Simulation summary

r2SCAN+rVV10 predicts that initially bare rutile GeO2(110), after replacing 8.4 O per nm² by S (A = 1.07 nm² per surface cell) (remark: a rebuilt layer, which a real surface needn't reach; sensitive to the slab's thickness) has a ⟨q_Bader⟩, added S, CN_Ge = 2 of -0.72 e and a d(S-Ge), mean for added S bonded to 2 Ge of 2.235 angstrom. harmonic transition-state theory on r2SCAN+rVV10//rev-vdW-DF2 gives the reaction Co(Me-amd)2* → Co(Me-amd)* + Me-amd* on Si-terminated CoSi2(111) precovered with 8.1 Cl per nm² (1.49 nm² cell, Me-amd: N,N'-dimethylacetamidinate) (remark: the same calculation in rev-vdW-DF2 missed its lab check on clean surfaces' barriers; the surface itself rearranges; includes a transfer of charge that depends on the cell, and is probably overstated; the layer rearranges into a higher form than its reference, and a lower one may exist; only an estimate, as no saddle converged; may be too fast, as any rise to the separated fragments isn't counted; may be bound too weakly, as this method favours another spin) a log10 of the forward rate constant in s⁻¹ at 200 °C of -22.8, a log10 of the forward rate constant in s⁻¹ at 300 °C of -17.0 and a log10 of the forward rate constant in s⁻¹ at 400 °C of -12.9. PBEsol on HSE06 geometries gives zinc replacing gallium next to a nitrogen-site vacancy in wurtzite GaN (charge +1, spin 1/2, about Cs symmetry, nucleus: Zn with 3 N at 1.95 to 1.96 Å, part of the defect, 3.5 Å from the atom with the most spin) (remark: this charge is never the stable one) a C_Q(⁶⁷Zn) of 65.4 MHz and a net spin within the atom's Voronoi cell of 0.084 electrons. LAK on r2SCAN geometries gives an O atom (bonded to 2 In and 1 Ga; 2.69 Å from the defect) at an O vacancy with one H 4.0 Å away (charge -1; as H on metal; the missing O was bonded to 1 In, 1 Ga and 1 Zn; the metals nearest to the vacant site are Ga at 1.4 Å, In at 1.7 Å, Zn at 2.2 Å, Zn at 3.3 Å and In at 3.5 Å) in InGaZnO4 with an amorphous structure (remark: such values missed their lab check; a learned potential made the glass; metals trap two of the electrons, and in HSE06 such forms are almost never as stable as charge +1; the sign means little, as η is near 1) a ¹⁷O C_Q of 4.41 MHz. DD-PBE0 on HSE06 geometries gives an iridium interstitial in monoclinic HfO2 (space group P2_1/c) (charge +2, spin 1/2, about Ci symmetry, nucleus: Hf with 7 O at 2.04 to 2.26 Å, 3.78 Å from the atom with the most spin, mean of 2 alike) a net spin within the atom's Voronoi cell of -0.001 electrons. DFT-r2SCAN predicts that tin replacing nickel in nickel silicide NiSi2 (space group Fm-3m) (remark: not checked against measurements) has a defect formation energy of dissolved Sn, chemical potentials fixed by bulk Sn and bulk Ni of 5.75 eV. r2SCAN with half a core hole gives an O atom (neighbours Ga at 1.91 Å (which has 4 O), Ga at 1.97 Å (5 O), In at 2.11 Å (5 O)) in amorphous In-Ga oxide (In:Ga = 1:1) (defect-free, quenched sample 7, 1 eV broadening, energy scale calibrated to ZnO's measured peak) (remark: such values missed their lab check; a learned potential made the glass) a photon energy at which the O K-edge absorption cross section first reaches 0.25 Mb of 531.90 eV, an O K-edge XAS intensity-weighted average energy (IWAE, 528–548 eV) of 538.98 eV, an O K-edge XAS peak position (1st of 4 peaks) of 533.8 eV, an O K-edge NEXAFS peak energy (2nd peak out of 4) of 538.7 eV, a position of the 3rd of 4 oxygen K-edge X-ray absorption peaks of 541.0 eV and an O K-edge XANES peak energy (peak 4 of 4) of 545.8 eV. ωB97M-V/SMD//B3LYP-D4 gives the aqueous cleavage of the Si-Si bond of Si(OH)3-Si(SiH3)2GeH3 (a cluster model of SiGe) by HF (3 further explicit waters, etchant at 1 mol/L, associative path) (remark: this method missed its lab check; in ωB97M-V/SMD it lies below a neighboring minimum, so is no barrier from that side) a relative Gibbs energy of the third transition state (hydrogen transfer, 25 °C, separated reactants = 0) of 25.5 kJ mol⁻¹. HSE06 + one-dimensional multiphonon theory predicts that interstitial Si in diamond cubic Si (space group Fd-3m) (net spin 1 μB at charge +1 and 0 μB at charge 0, in a metastable form at charge +1) (remark: one charge is never the lowest (negative U); one vibration describes it poorly; from an extrapolated curve; such values missed their lab check badly, and real capture can be far faster) has a σ_p(T = 300 K) for direct multiphonon capture of a hole at a defect of charge 0 of 4.9e-14 cm², a σ_p(T = 150 K) for direct multiphonon capture of a hole at a defect of charge 0 of 8.6e-14 cm², a σ_p(T = 450 K) for direct multiphonon capture of a hole at a defect of charge 0 of 3.3e-14 cm², a direct multiphonon hole capture coefficient at 300 K for the defect in charge state 0 of 7.6e-07 cm³/s and an E_a(σ_p) near 300 K, q = 0 before capture of -0.02 eV. a mean-field microkinetic model on optB88-vdW//rev-vdW-DF2 (worse than guessing on published processes) predicts that thermal ALD of ZrAl3 from ZrCl4 with subsequent Al(C2H5)3 doses, on the (110) face of D023 ZrAl3 terminated by Al (doses: 10 Pa for 2 s then 100 Pa for 10 s, with 5 s purges) (remark: this model missed its lab check; no growth of ZrAl3, with solid ZrC favoured; that may be false, as this functional puts deposition too far uphill) has a net growth per cycle (GPC) of Al at 200 °C of 0.019 atoms/nm² and a net growth per cycle (GPC) of Zr at 200 °C of 0.010 atoms/nm². DFT-HSE06 predicts that Y on Al's site next to Zr on Al's site in wurtzite AlN (space group P63mc) (charge -1, spin 1, about Cs symmetry, nucleus: Al with 4 N at 1.88 to 1.90 Å, 5.41 Å from the atom with the most spin, mean of 2 alike) (remark: sensitive to the k-mesh; the isotropic part lacks core polarization) has an aluminum-27 A-tensor principal value closest to zero of 3.16 MHz, a principal ²⁷Al hyperfine coupling of second-largest magnitude of 3.18 MHz and a largest-magnitude principal component of A(²⁷Al) of 3.99 MHz. HSE06 ΔSCF gives a Hf atom (bonded to 6 O at 1.92 to 2.24 Å; 2.4 Å from the defect's centre; 2.3 Å into the amorphous HfO2 from the SiO2/HfO2 interface nearest the channel's upper face) at an O vacancy (charge +2; 1.1 Å into the amorphous HfO2 from the SiO2/HfO2 interface nearest the channel's upper face) in a stack of HfO2/SiO2 on Si(001) (remark: atoms' shifts narrowly missed their lab check; one small model of the interface; includes a wider rearrangement of the stack; a final state kept from drawing electrons into an empty level; the frozen core made Hf's shifts 21% too large in test molecules) a Hf 4f BE shift (reference: mean peak position inside the amorphous HfO2, defect absent) of 0.29 eV. rev-vdW-DF2 gives CF3C(O)CHC(CF2)OH adsorbed on Al/Cu-terminated η2-CuAl(001) (axes b < c < a) (remark: this method missed its lab check; some starts fell apart, so it may be short-lived) a ΔE_f [H2O(g)/CH4(g)/HF(g)/H2(g) reference] of 7.35 eV. DFT-PBEsol predicts that the band of the antisymmetric C-H stretch of CH3 bonded to N (the 2nd highest in wavenumber of 3 such; 8 modes per cell) at the reacting site after the step Hf(NMe2)4 → Hf(NMe2)3* + NMe2* on Ir(111) with no preadsorbed species (A_cell = 1.0 nm²) (remark: the product may have lower forms) has a mean internuclear distance r of the bonds taking part in the stretch of 1.108 angstrom. PBEsol ΔSCF on r2SCAN+rVV10 geometries predicts that a surface Si atom (bonded to 4 Ni and Si, and to C of the adsorbate; 0.1 Å above the adsorbate-free surface's top heavy atom) beside intact adsorbed Cr(CO)6 on bare NiSi(010), in the setting Pnma, whose b is the shortest axis (coverage 0.89 per nm²) (remark: its lab check passed, but had no case like this; the thin slab distorts; the surface is metastable, as it has a lower form; at best metastable, as a reacted form is lower) has a Si 2p3/2 core-level binding energy (CLBE, Fermi-level reference, aligned to one measured peak) of 99.29 eV and a XPS chemical shift of Si 2p3/2 from the substrate component of -0.47 eV. LAK on r2SCAN geometries gives an O atom (bonded to 3 Ga; 1.97 Å from the defect) at interstitial H (charge +1; as a hydroxyl; nearest metals Ga at 2.5 Å, Ga at 2.6 Å, Ga at 2.6 Å, Ga at 3.1 Å and Ga at 3.2 Å) in amorphous In-Ga-Zn oxide (In:Ga:Zn = 1:4:1) (remark: such values missed their lab check; a learned potential made the glass) a ¹⁷O C_Q of 4.65 MHz. HSE06 on r2SCAN geometries gives a Ga atom (bonded to 4 O; 2.53 Å from the defect) at interstitial H (charge +1; as a hydroxyl; nearest metals Ga at 2.5 Å, In at 2.6 Å, In at 2.6 Å, In at 2.8 Å and Zn at 3.2 Å) in amorphous In-Ga-Zn oxide (In:Ga:Zn = 2:3:1) (remark: such values missed their lab check; a learned potential made the glass; includes a lasting rearrangement of the glass) a ⁷¹Ga quadrupolar coupling constant C_Q of 9.3 MHz. TASK gives nitrogen vacancy near the interface of (0001)-oriented GaN with Al2O3 (4.1 Å into the GaN from its (0001) gallium-face interface with Al2O3 (interface 1)) (remark: one site in one model; shallow levels aren't counted) a q(E_F = E_VBM), GaN of 1 e and a lowest-energy charge state with the Fermi level at the GaN CBM of -1 e. PBEsol on r2SCAN+rVV10 geometries predicts that Li in place of Al at the 180° domain wall on (10-10) in wurtzite AlN (the zigzag inversion boundary IDB*, charge -2, one defect per 185 Å² of wall, wall moving held flat) (remark: not checked against measurements; uncorrected for its images' field, which can attract the wall) has a domain-wall step barrier through the defect, easier direction of 4.398 eV, an activation energy of the single wall step that crosses the defect, taken in the harder direction of 4.834 eV, an overall DW propagation barrier across the defect site (easier direction) of 5.854 eV and an overall energy barrier for the domain wall to pass the defect, harder direction of 5.854 eV. HISS gives Ge on Si's site next to a vacancy of O in α-quartz SiO2 (space group P3221) (net spin 1 μB at charge +1 and 0 μB at charge 0, in a metastable form at charge +1) (remark: one charge is never the lowest (negative U)) a mass-weighted displacement ΔQ between charge states +1 and 0 of 3.99 amu^½ Å and a maximum atomic displacement between charge states +1 and 0 of 0.46 angstrom. HISS gives an O vacancy near the SiO2/Si(001) interface (model 3) (0.4 Å into the a-SiO2 from interface 1) (remark: one site in one model; shallow levels aren't counted) a q for all E_F within the Si band gap of 0.00 e. optB88-vdW//rev-vdW-DF2 predicts that the reaction Hf(NH)I4* + H* → Hf(NH)I3* + HI* on the Hf/N-terminated HfN(100) surface (remark: the same calculation in rev-vdW-DF2 missed its lab check; a much lower path may exist; the path's real top is probably higher; only an estimate, as no saddle converged; a reactant or product has no intact minimum) has an E_a relative to separately adsorbed reactants of 2.25 eV. CCSD(T)//ωB97X-D3(BJ) gives the gas-phase dissociative electron attachment e⁻ + Se(NEt2)(OH) → Se(OH)⁻ + NEt2 (remark: not checked against measurements) a 0 K thermochemical threshold energy of 0.53 eV. DFT-r2SCAN gives a Ga atom (bonded to 4 O; 3.29 Å from the defect) at an O vacancy with one H 2.2 Å away (charge -1; as H on metal; the missing O was bonded to 1 Ga and 3 Zn; the metals nearest to the vacant site are Ga at 1.5 Å, Zn at 1.7 Å, Zn at 1.8 Å, Zn at 2.0 Å and Ga at 3.3 Å) in gallium zinc oxide (amorphous, 1 Ga per 1 Zn) (remark: such values missed their lab check; a learned potential made the glass; metals trap two of the electrons) a ⁷¹Ga quadrupolar coupling constant C_Q of -24.8 MHz and a quadrupole asymmetry parameter η of 0.33. DFT-r2SCAN gives bromine diffusing interstitially in tungsten nitride WN (space group Pm-3m) (Br on the N site with that atom kicked out in the ground state, at the highest saddle point for 3D diffusion, where Br has 5 N and 2 W neighbors) a lowest of the three local vibrational mode energies of Br (host atoms fixed) of 23 meV, a second-lowest of the three local vibrational mode energies of Br (host atoms fixed) of 25 meV and a highest vibrational mode energy ħω of Br (host atoms fixed) of 33 meV. DFT-r2SCAN gives an In atom (bonded to 5 O; 3.15 Å from the defect) at interstitial H (charge -1; as H on metal; nearest metals In at 2.1 Å, In at 2.2 Å, In at 2.4 Å, In at 2.5 Å and In at 3.2 Å) in In2O3 with an amorphous structure (remark: not checked against measurements; a learned potential made the glass; usually not the lowest form at this charge; includes a lasting rearrangement of the glass; without the cell's charged background, about 0.2 eV higher per unit of positive charge; with the core hole its sign may differ) an initial-state In 1s core-level binding energy shift relative to the In average in the defect-free film of -0.10 eV and an initial-state contribution to the In 1s binding energy shift, referenced to the same atom with no defect present of -0.01 eV. RPBE//rev-vdW-DF2 predicts that the reaction AlI* → Al* + I* on Al/Co-terminated CoAl(110) precovered with 5.5 P per nm² (0.91 nm² cell) (remark: the clean surface's value is doubtful) has a transition-state energy relative to that on the clean surface, both referenced to the gas phase of 0.80 eV. DFT-r2SCAN gives Ag on Ta's site in amorphous Ta39Al14N47 (mean over sites) (remark: not checked against measurements; a learned potential made the glass; some hops don't start from their lowest state; sites were chosen for an easy hop of the host's atom) an E_m into a neighbouring V_Ta of 0.43 eV. DFT-HSE06 gives carbon replacing oxygen next to tin replacing gallium in β-Ga2O3 (charge 0, spin 1/2, on the Ga site with 6 O at a mean 2.00 Å and the O site with 3 Ga at a mean 1.87 Å, about Cs symmetry, nucleus: Sn with 1 C at 2.01 Å and 5 O at 2.05 to 2.18 Å, part of the defect, 2.01 Å from the atom with the most spin) (remark: this charge is never the stable one; the isotropic part lacks core polarization) a principal ¹¹⁹Sn hyperfine coupling constant of smallest magnitude of 655 MHz, a ¹¹⁹Sn hyperfine A-tensor eigenvalue with the second-largest absolute value of 712 MHz and a principal ¹¹⁹Sn hyperfine coupling constant of largest magnitude of 726 MHz. HSE06+rVV10 on r2SCAN+rVV10 geometries gives lone calcium atom on a free-standing one-layer GaS membrane with one missing S atom in the top face (remark: not checked against measurements) a penetration barrier from above, relative to the landing site of 1.97 eV and an E_a for penetration of the sheet from below, from the landing site of 1.80 eV. transition-state theory on RPBE with r2SCAN+rVV10's prefactor gives an isolated Zr adatom at the B-type step (triangular microfacet) on Al(111) (remark: the same calculation in r2SCAN+rVV10 missed its lab check on barriers; the adatom is metastable, as it's lower once it enters or rearranges the surface; the prefactor is assumed, and may be tenfold off) a single-path rate of terrace migration by hopping at 25 °C of 1.3e+09 s⁻¹, a single-path rate of terrace migration by hopping at 100 °C of 5.6e+09 s⁻¹, a single-path rate of terrace migration by hopping at 250 °C of 3e+10 s⁻¹ and a single-path rate of terrace migration by hopping at 400 °C of 7.7e+10 s⁻¹. DFT-r2SCAN gives an O atom (bonded to 3 Ga; 2.70 Å from the defect) at an O vacancy (charge 0; the missing O was bonded to 1 In and 2 Ga; nearest metals In at 1.6 Å, Ga at 1.7 Å, Ga at 2.4 Å, Ga at 3.2 Å and Ga at 3.7 Å) in indium gallium oxide (amorphous, 1 In per 2 Ga) (remark: such values missed their lab check; a learned potential made the glass) a ¹⁷O C_Q of 5.01 MHz and a quadrupole asymmetry parameter η of 0.28.